TASK gives a Si vacancy near the interface of SiO2 on relaxed Si0.25Ge0.75(001) (2.4 Å into the Si0.25Ge0.75 from interface 1, at a site bonded to 2 Ge + 2 Si) (remark: one site in one model; one charge is only metastable; the defect moves or rebonds away from this site; includes a wider rearrangement of the stack; its rebonding leaves an atom further out short of a bond; not converged with the cell's size; the same calculation in HSE06 missed its lab check) an E_t − E_v (-2/-3), Si0.25Ge0.75 of 0.99 eV.